DFT results

[r2SCAN+rVV10] NbOBrCl (space group C2): volume = 21.4 Å³/atom
[r2SCAN] NaTaWB6 (space group P-6m2): formation energy = -0.30 eV/atom
[r2SCAN] Li2PtIn (space group F-43m): net magnetic moment = 0.00 μB/atom
[PBEsol] Nb3Re (space group P4/mmm): phonon-limited resistivity at 300 K along the best direction = 5.31 μΩ cm, ratio of the highest to the lowest resistivity by direction = 1.04, phonon-limited resistivity at 77 K by Ziman's formula = 0.67 μΩ cm, rise of the phonon-limited resistivity with temperature at 300 K = 0.37 % per K, Drude lifetime of the electrons at 300 K = 15.4 fs, plasma energy in PBEsol = 7.70 eV